DFT results

| Compound | System | Functional | Remark | Result |
|---|---|---|---|---|
| penetration of atomic oxygen into the silicon-terminated (10-12) surface of TaSi2 | θ_O = 9.8 nm⁻² (10 atoms/cell), least-bound adatom, IS: lowest on-surface minimum, FS: lowest subsurface minimum at depth ≤ 2.15 Å, rest of the adlayer still adsorbed | RPBE + harmonic transition-state theory on rescaled rev-vdW-DF2 geometries and vibrations | not checked against measurements; metastable, as a structure with one of the layer's atoms under the surface lies lower; a whole plane shifted sideways, so it may depend on the slab's size | log₁₀[k(200 °C)/s⁻¹] -10.0; log₁₀[k(300 °C)/s⁻¹] -6.0; log₁₀[k(400 °C)/s⁻¹] -3.2 |
| inward diffusion of H at the Ru(10-11) surface | the most weakly bound atom of an adsorbed layer of 10.6 H atoms/nm² (7 per cell), with the others left on the surface, from its most stable site on the surface to that up to 2.15 Å deep, no tunneling | rev-vdW-DF2 + harmonic transition-state theory | not checked against measurements; the saddle leads to a state with another adatom moved | log₁₀[k(200 °C)/s⁻¹] -1.4; log₁₀[k(300 °C)/s⁻¹] 1.1; log₁₀[k(400 °C)/s⁻¹] 2.9 |
| penetration of atomic hydrogen into the aluminum-terminated (100) surface of NiAl | from the most stable absorbed state of H at depth ≤ 2.15 Å to that at depth 2.15–4.3 Å, at 1.5 atoms/nm², tunneling ignored | rev-vdW-DF2 + harmonic transition-state theory | not checked against measurements | log₁₀[k(200 °C)/s⁻¹] 8.7; log₁₀[k(300 °C)/s⁻¹] 9.5; log₁₀[k(400 °C)/s⁻¹] 10.1 |
| F diffusion toward the bulk at the tetragonal MoSi2(112) surface with Si termination | θ_F = 9.7 nm⁻² (8 atoms/cell), least-bound adatom, IS: lowest on-surface minimum, FS: lowest subsurface minimum at depth ≤ 2.15 Å, rest of the adlayer still adsorbed | rev-vdW-DF2 + harmonic transition-state theory | not checked against measurements; a whole plane shifted sideways, so it may depend on the slab's size; a lower route may have been missed; rough, as the saddle is mainly a motion of other atoms | log₁₀[k(200 °C)/s⁻¹] -48.1; log₁₀[k(300 °C)/s⁻¹] -37.5; log₁₀[k(400 °C)/s⁻¹] -30.1 |
| H in-diffusion at θ-CuAl2(001) (Al termination) | from the most stable absorbed state of H at depth ≤ 2.15 Å to that at depth 2.15–5 Å, at 1.4 atoms/nm², tunneling ignored | rev-vdW-DF2 + harmonic transition-state theory | not checked against measurements | log₁₀[k(200 °C)/s⁻¹] 10.8; log₁₀[k(300 °C)/s⁻¹] 11.3; log₁₀[k(400 °C)/s⁻¹] 11.6 |
| inward diffusion of H at the Mo(100) surface | the most weakly bound atom of an adsorbed layer of 15.1 H atoms/nm² (12 per cell), with the others left on the surface, from its most stable site on the surface to that up to 2.15 Å deep, no tunneling | r2SCAN+rVV10 + harmonic transition-state theory on rescaled rev-vdW-DF2 geometries and vibrations | not checked against measurements | log₁₀[k(200 °C)/s⁻¹] 0.0; log₁₀[k(300 °C)/s⁻¹] 2.3; log₁₀[k(400 °C)/s⁻¹] 3.9 |
| C out-diffusion at the Si/Ti-terminated TiSi(210) surface | axes b < c < a, 1.0 C atoms/nm², from its most stable site up to 2.15 Å deep to that on the surface | rev-vdW-DF2 + harmonic transition-state theory | not checked against measurements; a host atom moved far off its site | log₁₀[k(200 °C)/s⁻¹] 2.3; log₁₀[k(300 °C)/s⁻¹] 4.1; log₁₀[k(400 °C)/s⁻¹] 5.3 |
| La2Si2O7 in non-crystalline form | reaction Si-O + HF → Si-F + H-O of one molecule with one Si-O bond, site selected as typical, Si–O distance 1.66 Å, first shell of 4 O for the attacked Si and 2 Si for the leaving O, Si–O–Si = 118° | transition-state theory on r2SCAN+rVV10 | not checked against measurements; a learned potential made the glass; other bonds change too; may be several orders of magnitude too high; the search is unsure in glasses with a metal; the highest of 2 saddles; includes the molecule's move from another atom, where it may react more easily; rough, as the saddle's unstable mode wasn't resolved; the attacked bond doesn't fully break; no tunnelling or back reaction | log10 of the rate constant in s⁻¹ from the pre-reaction complex at 25 °C 3.7 |
| inward F diffusion at W(110) | θ_F = 10.5 nm⁻² (6 atoms/cell), least-bound adatom, IS: lowest on-surface minimum, FS: lowest subsurface minimum at depth ≤ 2.15 Å, rest of the adlayer still adsorbed | RPBE + harmonic transition-state theory on rescaled rev-vdW-DF2 geometries and vibrations | not checked against measurements; the saddle leads to a state with another adatom moved | log₁₀[k(200 °C)/s⁻¹] -44.0; log₁₀[k(300 °C)/s⁻¹] -34.2; log₁₀[k(400 °C)/s⁻¹] -27.2 |
| outward migration of N at the γ-TiAl(110) surface with Al termination | indices of the four-atom cell, 1.5 N atoms/nm², from its most stable site 2.15 to 5 Å deep to that up to 2.15 Å deep | rev-vdW-DF2 + harmonic transition-state theory | not checked against measurements | log₁₀[k(200 °C)/s⁻¹] -10.8; log₁₀[k(300 °C)/s⁻¹] -6.6; log₁₀[k(400 °C)/s⁻¹] -3.7 |
| amorphous SiOC (9 at.% C, no H, modeled as Si42C10O64) | reaction Si-C + HCl → Si-Cl + H-C of one molecule with one Si-C bond, single site chosen for low TS energy, bond length: 1.97 Å, attacked Si coordination: 2 O + 2 C, leaving C coordination: 4 Si, angles to the bond at that C: 84°, 104°, 129° | transition-state theory on r2SCAN+rVV10 | not checked against measurements; the glass is a bond-switching model; may be several orders of magnitude too high; no tunnelling or back reaction | log10 of the rate constant in s⁻¹ from the pre-reaction complex at 25 °C -11.5; log₁₀ of the pseudo-first-order rate constant per bond in s⁻¹, in equilibrium with gas at 1 bar and 25 °C -13.3 |
| P-doped silica glass (PSG, atomic P/Si = 1/8, Si32P4O74 supercell) | reaction Si-O + H2S → Si-SH + H-O of one molecule with one Si-O bond, site selected as typical, Si–O distance 1.62 Å, first shell of 4 O for the attacked Si and 2 Si for the leaving O, Si–O–Si = 148° | transition-state theory on r2SCAN+rVV10 | not checked against measurements; the glass is a bond-switching model; may be several orders of magnitude too high; no tunnelling or back reaction | log10 of the rate constant in s⁻¹ from the pre-reaction complex at 25 °C -11.3; log₁₀ of the pseudo-first-order rate constant per bond in s⁻¹, in equilibrium with gas at 1 bar and 25 °C -33.9 |
| outward diffusion of H at the Al-terminated Al3Ti(110) surface | 1.4 H atoms/nm², from its most stable site 2.15 to 5 Å deep to that up to 2.15 Å deep, no tunneling | r2SCAN+rVV10 + harmonic transition-state theory on rescaled rev-vdW-DF2 geometries and vibrations | not checked against measurements | log₁₀[k(200 °C)/s⁻¹] 10.4; log₁₀[k(300 °C)/s⁻¹] 10.8; log₁₀[k(400 °C)/s⁻¹] 11.1 |
| inward O diffusion at stepped Ir(211) | adsorbed oxygen at 5.5 atoms per nm² (4 per cell), only the most loosely bound atom below the surface, moving from its most favorable site at most 2.15 Å deep to the most favorable one between 2.15 and 4.3 Å deep | BEEF-vdW + harmonic transition-state theory on rescaled rev-vdW-DF2 geometries and vibrations | not checked against measurements | log₁₀[k(200 °C)/s⁻¹] -20.4; log₁₀[k(300 °C)/s⁻¹] -14.6; log₁₀[k(400 °C)/s⁻¹] -10.4 |
| As2Se3 in non-crystalline form | reaction Se-Se + H2O → Se-OH + H-Se of one molecule with one Se-Se bond, at one typical 2.31 Å bond, attacked Se bonded to 1 Se and 1 As, leaving Se bonded to 1 Se and 1 As at 103° to the bond | transition-state theory on r2SCAN+rVV10 | not checked against measurements; a learned potential made the glass; other bonds change too; may be several orders of magnitude too high; no tunnelling or back reaction | log10 of the rate constant in s⁻¹ from the pre-reaction complex at 25 °C -17.4; log₁₀ of the pseudo-first-order rate constant per bond in s⁻¹, in equilibrium with gas at 1 bar and 25 °C -17.5 |
| outward diffusion of O at the TiN(100) surface | 1.4 O atoms/nm², from its most stable site up to 2.15 Å deep to that on the surface | rev-vdW-DF2 + harmonic transition-state theory | not checked against measurements; a host atom moved far off its site | log₁₀[k(200 °C)/s⁻¹] 12.4; log₁₀[k(300 °C)/s⁻¹] 12.5; log₁₀[k(400 °C)/s⁻¹] 12.5 |